First-principles data

## C8H13NO3 (space group P-1)
r2SCAN+rVV10 results
electron mass (at 2° from c): 2.1 m_e
electron mass (at 9° from the normal to the bc plane): 3.7 m_e

## ZnIrY2 (space group Fm-3m)
r2SCAN results
energy of formation: -0.66 eV per atom

## RhNd2Si3 (space group P6/mmm)
r2SCAN results
volume: 20.7 Å³ per atom

## Mo4Ca3Ba9N16 (space group P21)
r2SCAN results
nearest neighbours (Mo–N): 1.85 Å
nearest neighbours (Ca–N): 2.40 Å
nearest neighbours (Ba–N): 2.59 Å

## CuCs2H3 (space group P63/mmc)
r2SCAN+rVV10 results
volume: 23.6 Å³ per atom

## La5P4O (space group I4)
r2SCAN+rVV10 results
bulk modulus: 69 GPa

## AlAu2Ba2 (space group C2/m)
r2SCAN results
permittivity at 633 nm (ε1): -5.1
permittivity at 633 nm (ε2): 13

## Sn2Mg6Si (space group Immm)
r2SCAN results
field gradient Vzz (Sn): -1.91 ×10²¹ V/m²
field gradient's asymmetry (Sn): 0.12
field gradient Vzz (Si): 0.91 ×10²¹ V/m²
field gradient's asymmetry (Si): 0.14

## AgLa2 (space group I4/mmm)
r2SCAN results
shear modulus: 19.6 GPa
Young's modulus: 49.9 GPa
Poisson ratio: 0.27
density: 6.77 g/cm³
hydrostatic bulk modulus: 36.8 GPa
universal anisotropy index: 0.29

## VMnCuO4 (space group Cmcm)
r2SCAN+U results
mean Bader charge (Cu): 0.82 e
mean Bader charge (Mn): 1.62 e
mean Bader charge (V): 2.22 e
mean Bader charge (O): -1.16 e

## K3Li2Ba3Al4O20B6F (space group P-62c)
r2SCAN results
r2SCAN gap without the coupling: 4.74 eV

## URbCl5 (space group C2/c)
r2SCAN+U results
volume: 36.0 Å³ per atom